CsCuF6Rb (C2) by r2SCAN => energy above hull 91 meV/atom, cohesive energy 3.30 eV/atom, density 3.36 g/cm³
Mn6FeCo (P4/mmm) by r2SCAN => nearest neighbours (Mn–Fe) 2.56 Å, nearest neighbours (Mn–Mn) 2.56 Å, nearest neighbours (Mn–Co) 2.57 Å
LaMg2NiSr (P4/mmm) by r2SCAN => mean Bader charge (Sr) 1.06 e, mean Bader charge (La) 0.72 e, mean Bader charge (Mg) 0.67 e, mean Bader charge (Ni) -3.13 e
B2CaRhRu (I-4m2) by r2SCAN => states at the Fermi level 0.33 per eV per atom